Simulation summary

* Ta(CH3)3Cl2 + SiH4 → Ta(SiH3)(CH3)3Cl + HCl (silylation, gas phase): transition-state theory with Eckart tunneling on PW6B95-D3(BJ)//ωB97X-D3(BJ) (remark: not checked against measurements) common logarithm of the high-pressure limiting rate coefficient in cm³ molecule⁻¹ s⁻¹ at 100 °C -39.0, common logarithm of the high-pressure limiting rate coefficient in cm³ molecule⁻¹ s⁻¹ at 200 °C -33.4, common logarithm of the high-pressure limiting rate coefficient in cm³ molecule⁻¹ s⁻¹ at 300 °C -29.7, common logarithm of the high-pressure limiting rate coefficient in cm³ molecule⁻¹ s⁻¹ at 400 °C -27.0
* the gas-phase protolysis MoF6 + N2H4 → Mo(NH2NH)F5 + HF: transition-state theory with Eckart tunneling on ωB97M-V//ωB97X-D3(BJ) (remark: this method missed its lab check on rates) common logarithm of the high-pressure limiting rate coefficient in cm³ molecule⁻¹ s⁻¹ at 100 °C -19.0, common logarithm of the high-pressure limiting rate coefficient in cm³ molecule⁻¹ s⁻¹ at 200 °C -18.0, common logarithm of the high-pressure limiting rate coefficient in cm³ molecule⁻¹ s⁻¹ at 300 °C -17.2, common logarithm of the high-pressure limiting rate coefficient in cm³ molecule⁻¹ s⁻¹ at 400 °C -16.7
* AlH(CH3)2 + SiH2Cl2 → AlH(SiHCl2)(CH3) + CH4 (silylation, gas phase): transition-state theory with Eckart tunneling on PBE0-D3(BJ)//ωB97X-D3(BJ) (remark: not checked against measurements) common logarithm of the high-pressure limiting rate coefficient in cm³ molecule⁻¹ s⁻¹ at 100 °C -28.1, common logarithm of the high-pressure limiting rate coefficient in cm³ molecule⁻¹ s⁻¹ at 200 °C -25.3, common logarithm of the high-pressure limiting rate coefficient in cm³ molecule⁻¹ s⁻¹ at 300 °C -23.4, common logarithm of the high-pressure limiting rate coefficient in cm³ molecule⁻¹ s⁻¹ at 400 °C -22.0
* MoCl4 + SiH2Cl2 → Mo(SiHCl2)Cl3 + HCl (silylation, gas phase): transition-state theory with Eckart tunneling on CCSD(T)//ωB97X-D3(BJ) (ωB97X-V for some structures) (remark: not checked against measurements; its basis overbinds saddles with such heavy atoms, so the barrier is probably too low) common logarithm of the high-pressure limiting rate coefficient in cm³ molecule⁻¹ s⁻¹ at 100 °C -34.0, common logarithm of the high-pressure limiting rate coefficient in cm³ molecule⁻¹ s⁻¹ at 200 °C -29.8, common logarithm of the high-pressure limiting rate coefficient in cm³ molecule⁻¹ s⁻¹ at 300 °C -27.0, common logarithm of the high-pressure limiting rate coefficient in cm³ molecule⁻¹ s⁻¹ at 400 °C -25.0
* the gas-phase silylation Co(CH2CHCH2)(CO)3 + SiH4 → Co(SiH3)(CO)3 + CH3CHCH2: transition-state theory with Eckart tunneling on PW6B95-D3(BJ)//ωB97X-D3(BJ) (remark: not checked against measurements; part of the path wasn't followed, so the barrier may be higher) common logarithm of the high-pressure limiting rate coefficient in cm³ molecule⁻¹ s⁻¹ at 100 °C -27.5, common logarithm of the high-pressure limiting rate coefficient in cm³ molecule⁻¹ s⁻¹ at 200 °C -24.4, common logarithm of the high-pressure limiting rate coefficient in cm³ molecule⁻¹ s⁻¹ at 300 °C -22.4, common logarithm of the high-pressure limiting rate coefficient in cm³ molecule⁻¹ s⁻¹ at 400 °C -20.9
* homogeneous gas-phase protolytic reaction between WF6 and CH3OH producing W(CH3O)F5 and HF: transition-state theory with Eckart tunneling on r²SCAN-D4//ωB97X-D3(BJ) (remark: the same calculation in ωB97M-V missed its lab check on rates) common logarithm of the high-pressure limiting rate coefficient in cm³ molecule⁻¹ s⁻¹ at 100 °C -20.1, common logarithm of the high-pressure limiting rate coefficient in cm³ molecule⁻¹ s⁻¹ at 200 °C -18.8, common logarithm of the high-pressure limiting rate coefficient in cm³ molecule⁻¹ s⁻¹ at 300 °C -17.9, common logarithm of the high-pressure limiting rate coefficient in cm³ molecule⁻¹ s⁻¹ at 400 °C -17.2
* gas-phase ligand exchange Si(CH3)3(N(CH3)2) + Zn(C2H5)2 → Si(CH2CH3)(CH3)3 + Zn(N(CH3)2)(C2H5): transition-state theory with Eckart tunneling on ωB97M-V//ωB97X-D3(BJ) (remark: not checked against measurements) common logarithm of the high-pressure limiting rate coefficient in cm³ molecule⁻¹ s⁻¹ at 100 °C -35.5, common logarithm of the high-pressure limiting rate coefficient in cm³ molecule⁻¹ s⁻¹ at 200 °C -31.7, common logarithm of the high-pressure limiting rate coefficient in cm³ molecule⁻¹ s⁻¹ at 300 °C -29.2, common logarithm of the high-pressure limiting rate coefficient in cm³ molecule⁻¹ s⁻¹ at 400 °C -27.4
* gas-phase reaction HfCp2Cl2 + cyclo[NHSiH2NHSiH2] → Hf(NHSiH2NHSiH2Cl)Cp2Cl, second reactant: a molecular model of a silazane ring of two Si; surface modeled: silicon nitride: transition-state theory with Eckart tunneling on ωB97M-V//ωB97X-D3(BJ) (remark: not checked against measurements; a structure keeps a stray imaginary mode) common logarithm of the high-pressure limiting rate coefficient in cm³ molecule⁻¹ s⁻¹ at 100 °C -18.7, common logarithm of the high-pressure limiting rate coefficient in cm³ molecule⁻¹ s⁻¹ at 200 °C -18.3, common logarithm of the high-pressure limiting rate coefficient in cm³ molecule⁻¹ s⁻¹ at 300 °C -18.0, common logarithm of the high-pressure limiting rate coefficient in cm³ molecule⁻¹ s⁻¹ at 400 °C -17.7
* homogeneous gas-phase protolytic reaction between TiI4 and HCl producing TiClI3 and HI: transition-state theory with Eckart tunneling on r²SCAN-D4//ωB97X-D3(BJ) (remark: the same calculation in ωB97M-V missed its lab check on rates) common logarithm of the high-pressure limiting rate coefficient in cm³ molecule⁻¹ s⁻¹ at 100 °C -18.3, common logarithm of the high-pressure limiting rate coefficient in cm³ molecule⁻¹ s⁻¹ at 200 °C -16.9, common logarithm of the high-pressure limiting rate coefficient in cm³ molecule⁻¹ s⁻¹ at 300 °C -16.0, common logarithm of the high-pressure limiting rate coefficient in cm³ molecule⁻¹ s⁻¹ at 400 °C -15.3
* ligand-exchange pathway from ScCl3 + SiH2Cl2 to ScHCl2 + SiHCl3 in the gas phase: transition-state theory with Eckart tunneling on ωB97M-V//ωB97X-D3(BJ) (remark: not checked against measurements; in ωB97M-V at 300 °C it's limited by the products' separation, so only an upper bound) common logarithm of the high-pressure limiting rate coefficient in cm³ molecule⁻¹ s⁻¹ at 100 °C -25.9, common logarithm of the high-pressure limiting rate coefficient in cm³ molecule⁻¹ s⁻¹ at 200 °C -22.3, common logarithm of the high-pressure limiting rate coefficient in cm³ molecule⁻¹ s⁻¹ at 300 °C -20.0, common logarithm of the high-pressure limiting rate coefficient in cm³ molecule⁻¹ s⁻¹ at 400 °C -18.9
* WCl5 + SiH2Cl2 → W(SiHCl2)Cl4 + HCl (silylation, gas phase): transition-state theory with Eckart tunneling on PW6B95-D3(BJ)//ωB97X-D3(BJ) (remark: not checked against measurements; strong spin-orbit coupling is left out) common logarithm of the high-pressure limiting rate coefficient in cm³ molecule⁻¹ s⁻¹ at 100 °C -31.1, common logarithm of the high-pressure limiting rate coefficient in cm³ molecule⁻¹ s⁻¹ at 200 °C -27.6, common logarithm of the high-pressure limiting rate coefficient in cm³ molecule⁻¹ s⁻¹ at 300 °C -25.3, common logarithm of the high-pressure limiting rate coefficient in cm³ molecule⁻¹ s⁻¹ at 400 °C -23.7
* the gas-phase reaction Hf(CH3O)(MeCp)2(CH3) + cyclo[NHSiH2NHSiH2] → Hf(cyclo[NSiH2NHSiH2])(MeCp)2(CH3) + CH3OH, second reactant: a molecular model of a silazane ring of two Si; surface modeled: silicon nitride: transition-state theory with Eckart tunneling on r²SCAN-D4//ωB97X-D3(BJ) (remark: not checked against measurements; a structure keeps a stray imaginary mode; part of the path wasn't followed, so the barrier may be higher) common logarithm of the high-pressure limiting rate coefficient in cm³ molecule⁻¹ s⁻¹ at 100 °C -23.2, common logarithm of the high-pressure limiting rate coefficient in cm³ molecule⁻¹ s⁻¹ at 200 °C -21.9, common logarithm of the high-pressure limiting rate coefficient in cm³ molecule⁻¹ s⁻¹ at 300 °C -20.9, common logarithm of the high-pressure limiting rate coefficient in cm³ molecule⁻¹ s⁻¹ at 400 °C -20.3
* homogeneous gas-phase reaction in which Si(CH3)3(N(CH3)2) exchanges a ligand with AlH3 to yield SiH(CH3)2(N(CH3)2) and AlH2(CH3): transition-state theory with Eckart tunneling on ωB97M-V//ωB97X-D3(BJ) (remark: not checked against measurements) common logarithm of the high-pressure limiting rate coefficient in cm³ molecule⁻¹ s⁻¹ at 100 °C -25.8, common logarithm of the high-pressure limiting rate coefficient in cm³ molecule⁻¹ s⁻¹ at 200 °C -23.6, common logarithm of the high-pressure limiting rate coefficient in cm³ molecule⁻¹ s⁻¹ at 300 °C -22.1, common logarithm of the high-pressure limiting rate coefficient in cm³ molecule⁻¹ s⁻¹ at 400 °C -21.1
* ligand-exchange pathway from SiHCl3 + BH3 to SiH2Cl2 + BH2Cl in the gas phase: transition-state theory with Eckart tunneling on ωB97M-V//ωB97X-D3(BJ) (remark: not checked against measurements) common logarithm of the high-pressure limiting rate coefficient in cm³ molecule⁻¹ s⁻¹ at 100 °C -21.0, common logarithm of the high-pressure limiting rate coefficient in cm³ molecule⁻¹ s⁻¹ at 200 °C -19.3, common logarithm of the high-pressure limiting rate coefficient in cm³ molecule⁻¹ s⁻¹ at 300 °C -18.2, common logarithm of the high-pressure limiting rate coefficient in cm³ molecule⁻¹ s⁻¹ at 400 °C -17.4
* ligand-exchange pathway from SnCl4 + Al(CH3)3 to Sn(CH3)Cl3 + Al(CH3)2Cl in the gas phase: transition-state theory with Eckart tunneling on ωB97M-V//ωB97X-D3(BJ) (remark: not checked against measurements; overstated, as the saddle lies below the reactants) common logarithm of the high-pressure limiting rate coefficient in cm³ molecule⁻¹ s⁻¹ at 100 °C -14.4, common logarithm of the high-pressure limiting rate coefficient in cm³ molecule⁻¹ s⁻¹ at 200 °C -14.4, common logarithm of the high-pressure limiting rate coefficient in cm³ molecule⁻¹ s⁻¹ at 300 °C -14.4, common logarithm of the high-pressure limiting rate coefficient in cm³ molecule⁻¹ s⁻¹ at 400 °C -14.4
* gas-phase ligand exchange Cu(Me-amd) + BH3 → CuH + BH2N(C(CH3)(NCH3))(CH3), Me-amd: N,N'-dimethylacetamidinate: transition-state theory with Eckart tunneling on ωB97M-V//ωB97X-D3(BJ) (remark: not checked against measurements; in ωB97M-V at 300 °C it's limited by collisions, so only an upper bound; overstated, as the saddle lies below the reactants; the pair may be trapped as a complex) common logarithm of the high-pressure limiting rate coefficient in cm³ molecule⁻¹ s⁻¹ at 100 °C -9.2, common logarithm of the high-pressure limiting rate coefficient in cm³ molecule⁻¹ s⁻¹ at 200 °C -9.2, common logarithm of the high-pressure limiting rate coefficient in cm³ molecule⁻¹ s⁻¹ at 300 °C -9.1, common logarithm of the high-pressure limiting rate coefficient in cm³ molecule⁻¹ s⁻¹ at 400 °C -9.1
* vapor-phase oxidative addition (OA) step Co(CO)3 + H2O → CoH(OH)(CO)3: transition-state theory with Eckart tunneling on r²SCAN-D4//ωB97X-D3(BJ) (remark: the same calculation in ωB97M-V missed its lab check on rates; may be far slower at low pressure) common logarithm of the high-pressure limiting rate coefficient in cm³ molecule⁻¹ s⁻¹ at 100 °C -22.4, common logarithm of the high-pressure limiting rate coefficient in cm³ molecule⁻¹ s⁻¹ at 200 °C -20.3, common logarithm of the high-pressure limiting rate coefficient in cm³ molecule⁻¹ s⁻¹ at 300 °C -18.8, common logarithm of the high-pressure limiting rate coefficient in cm³ molecule⁻¹ s⁻¹ at 400 °C -17.8
* gas-phase oxidative addition Rh(EtCp) + NH3 → RhH(EtCp)(NH2): transition-state theory with Eckart tunneling on ωB97M-V//ωB97X-D3(BJ) (remark: this method missed its lab check on rates; needs a change of spin, so may be far slower; may be far slower at low pressure) decadic logarithm of the infinite-pressure rate coefficient in cm³ s⁻¹ molecule⁻¹ for the triplet route at 100 °C -17.3, decadic logarithm of the infinite-pressure rate coefficient in cm³ s⁻¹ molecule⁻¹ for the triplet route at 200 °C -16.6, decadic logarithm of the infinite-pressure rate coefficient in cm³ s⁻¹ molecule⁻¹ for the triplet route at 300 °C -16.0, decadic logarithm of the infinite-pressure rate coefficient in cm³ s⁻¹ molecule⁻¹ for the triplet route at 400 °C -15.6
* SiH3N(CH3)2 + SiH4 → Si2H6 + HN(CH3)2 (silylation, gas phase): transition-state theory with Eckart tunneling on ωB97M-V//ωB97X-D3(BJ) (remark: not checked against measurements) common logarithm of the high-pressure limiting rate coefficient in cm³ molecule⁻¹ s⁻¹ at 100 °C -37.6, common logarithm of the high-pressure limiting rate coefficient in cm³ molecule⁻¹ s⁻¹ at 200 °C -32.3, common logarithm of the high-pressure limiting rate coefficient in cm³ molecule⁻¹ s⁻¹ at 300 °C -28.8, common logarithm of the high-pressure limiting rate coefficient in cm³ molecule⁻¹ s⁻¹ at 400 °C -26.4
* gas-phase protolysis Si(CH3)3(N(CH3)2) + N2H4 → Si(CH3)2(N(CH3)2)(NHNH2) + CH4: transition-state theory with Eckart tunneling on r²SCAN-D4//ωB97X-D3(BJ) (remark: the same calculation in ωB97M-V missed its lab check on rates) common logarithm of the high-pressure limiting rate coefficient in cm³ molecule⁻¹ s⁻¹ at 100 °C -40.2, common logarithm of the high-pressure limiting rate coefficient in cm³ molecule⁻¹ s⁻¹ at 200 °C -34.9, common logarithm of the high-pressure limiting rate coefficient in cm³ molecule⁻¹ s⁻¹ at 300 °C -31.4, common logarithm of the high-pressure limiting rate coefficient in cm³ molecule⁻¹ s⁻¹ at 400 °C -29.0
* gas-phase ligand exchange Si(CH3)3(N(CH3)2) + Al(CH3)3 → Si(CH3)4 + Al(N(CH3)2)(CH3)2: transition-state theory with Eckart tunneling on ωB97M-V//ωB97X-D3(BJ) (remark: not checked against measurements) common logarithm of the high-pressure limiting rate coefficient in cm³ molecule⁻¹ s⁻¹ at 100 °C -26.8, common logarithm of the high-pressure limiting rate coefficient in cm³ molecule⁻¹ s⁻¹ at 200 °C -24.8, common logarithm of the high-pressure limiting rate coefficient in cm³ molecule⁻¹ s⁻¹ at 300 °C -23.4, common logarithm of the high-pressure limiting rate coefficient in cm³ molecule⁻¹ s⁻¹ at 400 °C -22.4
* gas-phase ligand exchange Ir(acac)(CO)2 + Al(CH3)2Cl → IrCl(CO)2 + Al(acac)(CH3)2, acac: acetylacetonate: transition-state theory with Eckart tunneling on r²SCAN-D4//ωB97X-D3(BJ) (remark: not checked against measurements; overstated, as the saddle lies below the reactants) common logarithm of the high-pressure limiting rate coefficient in cm³ molecule⁻¹ s⁻¹ at 100 °C -10.2, common logarithm of the high-pressure limiting rate coefficient in cm³ molecule⁻¹ s⁻¹ at 200 °C -11.3, common logarithm of the high-pressure limiting rate coefficient in cm³ molecule⁻¹ s⁻¹ at 300 °C -12.0, common logarithm of the high-pressure limiting rate coefficient in cm³ molecule⁻¹ s⁻¹ at 400 °C -12.5
* addition MoO2F2(g) + HI(g) → MoO(OH)F2I(g): transition-state theory with Eckart tunneling on ωB97M-V//ωB97X-D3(BJ) (remark: not checked against measurements; may be far slower at low pressure) common logarithm of the high-pressure limiting rate coefficient in cm³ molecule⁻¹ s⁻¹ at 100 °C -21.8, common logarithm of the high-pressure limiting rate coefficient in cm³ molecule⁻¹ s⁻¹ at 200 °C -20.1, common logarithm of the high-pressure limiting rate coefficient in cm³ molecule⁻¹ s⁻¹ at 300 °C -18.9, common logarithm of the high-pressure limiting rate coefficient in cm³ molecule⁻¹ s⁻¹ at 400 °C -18.0
* the gas-phase reaction HfCl4 + SiH(NH2)3 → HfHCl3 + SiCl(NH2)3, second reactant: a molecular model of a hydride on nitride; surface modeled: silicon nitride: transition-state theory with Eckart tunneling on r²SCAN-D4//ωB97X-D3(BJ) (remark: not checked against measurements; in ωB97M-V at 300 °C it's limited by the products' separation, so only an upper bound; the pair has a much lower bound form, so the molecule may stay on the site instead; another of the model's groups binds in the highest saddle, which may lie too low; a lower saddle may exist; overstated, as the saddle lies below the reactants; the pair may be trapped as a complex) common logarithm of the high-pressure limiting rate coefficient in cm³ molecule⁻¹ s⁻¹ at 100 °C -21.0, common logarithm of the high-pressure limiting rate coefficient in cm³ molecule⁻¹ s⁻¹ at 200 °C -18.3, common logarithm of the high-pressure limiting rate coefficient in cm³ molecule⁻¹ s⁻¹ at 300 °C -16.8, common logarithm of the high-pressure limiting rate coefficient in cm³ molecule⁻¹ s⁻¹ at 400 °C -16.3